Simulation summary

crystal & space group & method & remark & result \\
\hline
ZnInGaSe$_4$ & #82 & DFT (PBEsol) & - & reciprocal of the direction-averaged inverse hole effective mass 0.236 mₑ; polycrystalline shear modulus in the Voigt-Reuss-Hill approximation 22.52 GPa; polycrystalline Young's modulus (Hill) 56.76 GPa; maximum phonon frequency at Γ (simulation cell) 257.1 cm^-1; excess enthalpy over a mechanical mixture of I$\bar{4}$2m ZnIn$_2$Se$_4$ and I$\bar{4}$2m ZnGa$_2$Se$_4$ -1.589 meV/atom; VRH Poisson's ratio 0.260 \\
HfV$_2$WO$_{10}$ & #75 & PBEsol+U & doubtful & reciprocal of the direction-averaged inverse hole effective mass 0.591 mₑ \\
CsRbMgSe$_2$ & #119 & r2SCAN meta-GGA & doubtful & reciprocal of the direction-averaged inverse hole effective mass 4.160 mₑ \\
Cu$_2$HfBr$_6$ & #148 & OFR2 & doubtful & reciprocal of the direction-averaged inverse hole effective mass 1.142 mₑ \\
SrSnO$_2$ & #59 & r2SCAN meta-GGA & - & reciprocal of the direction-averaged inverse hole effective mass 1.624 mₑ \\
Ba2ScAgO4 & P4/mmm & DFT (PBEsol) & - & reciprocal of the direction-averaged inverse hole effective mass 0.876 mₑ; polycrystalline shear modulus in the Voigt-Reuss-Hill approximation 35.29 GPa; polycrystalline Young's modulus (Hill) 93.89 GPa; elastic stiffness constant C$_{11}$ 172.5 GPa; elastic stiffness constant C$_{12}$ 52.14 GPa \\
K$_2$MgZn$_2$Se$_4$ & #12 & r2SCAN-L & - & reciprocal of the direction-averaged inverse hole effective mass 1.068 mₑ \\
ScGeTe3 & P-31m & r2SCAN+rVV10 & - & reciprocal of the direction-averaged inverse hole effective mass 0.270 mₑ \\